- clean (110) surface of GaP, reaction AsH3(g) → AsH2* + H* (dissociative adsorption; AsH2 goes to the Ga atom and H to the P atom) at two bonded surface atoms (bare Ga and bare P), 1.25 nm² cell: HSE06-D3(BJ)//r2SCAN+rVV10 (remark: not checked against measurements) energy change on reactant adsorption (adsorbed minus separated) -0.89 eV, ΔE_rxn (separated reactants → product) -1.18 eV
- F-terminated Si(100)-(2×1), one F per dimer atom, etch step (*Si)2(*SiF)Si• + COF2(g) → (*Si)2(*SiF)SiF + COF(g) (the dangling bond taking F from COF2), 1.18 nm² cell: HSE06-D3(BJ)//r2SCAN+rVV10 with a ωB97M-V cluster correction (remark: not checked against measurements) energy of adsorption before the reaction step (negative if bound) -0.35 eV, ΔE_rxn (separated reactants → separated products) -0.42 eV, energy of the adsorbed products relative to the separated reactants, before desorption -0.72 eV, desorption energy of the volatile product 0.30 eV
- α-cristobalite SiO2(101) with 4.9 single silanols per nm², reaction O-SiH3* + H2O2 → O-SiH2(OOH)* + H2 (co-reactant's ligand exchange; following O-H* + SiH3(NiPr2) → O-SiH3* + HNiPr2; the grafted Si is bonded to one O of the surface), 1.63 nm² cell: r2SCAN+rVV10 (remark: not checked against measurements) energy of adsorption before reaction, with negative values for bound states -0.73 eV, ΔE_rxn from the separated reactants to the separated products -1.07 eV, overall reaction energy at the best site found, separated reactants to separated products -1.32 eV, E(adsorbed products) − E(separated reactants), before desorption -1.15 eV, desorption energy of the gas-phase product 0.09 eV
- H-terminated Si0.5Ge0.5(100)-(2×1) surface with one H per dimer atom, etch step Cl2(g) → Cl (on a further Ge) + Cl (on a further Si), with the surface's Si-Ge parted (the first reaction of Cl2 near the Si-Ge dimer bond of (*Ge)2(*GeH)SiH), at a site where one Ge atom starts bonded to H at 1.54, Si at 2.40, Si at 2.41, Si at 2.44 Å, 1.22 nm² cell: HSE06-D3(BJ)//r2SCAN+rVV10 (remark: not checked against measurements; one random arrangement of the alloy) energy of adsorption before the reaction step (negative if bound) -0.24 eV, ΔE from the separated reactants to the product -3.27 eV
- Ge(100)-(2×1):Cl with one Cl per dimer atom, etch step (*Ge)2(*GeCl)GeCl + NH3(g) → (*Ge)2(*GeCl)Ge(NH2) + HCl(g) (NH3 replacing Cl), 1.28 nm² cell: HSE06-D3(BJ)//r2SCAN+rVV10 (remark: not checked against measurements) energy change on adsorption of the intact reactant (negative if bound) -0.39 eV, ΔE (separated reactants → separated products) 0.63 eV, reaction energy ΔEr (free reactants to adsorbed products, desorption excluded) 0.38 eV, desorption energy E_des of the volatile product 0.25 eV
- amorphous HfO2 with 6.7 OH per nm², reaction O-H* + ZrCp(NMe2)3 → O-Zr(C5H5)(NMe2)2* + HNMe2 (first ligand exchange), 1.19 nm² cell: RPBE//r2SCAN+rVV10 (remark: not checked against measurements; one patch of a glass that a learned potential made) energy of adsorption before reaction, with negative values for bound states 0.75 eV, overall reaction energy at the best site found, separated reactants to separated products -0.06 eV
- otherwise H-covered 4H-SiC(0001) with bilayer steps, reaction SiH4(g) → SiH3* + H* (dissociative adsorption; SiH3 goes to the C atom and H to the Si atom) at an atom of a step's edge and a top atom bonded to it (bare C and bare Si), 2.62 nm² cell: HSE06-D3(BJ)//r2SCAN+rVV10 (remark: not checked against measurements) energy of adsorption before reaction, with negative values for bound states -0.57 eV, ΔE_rxn from the separated reactants to the product -2.89 eV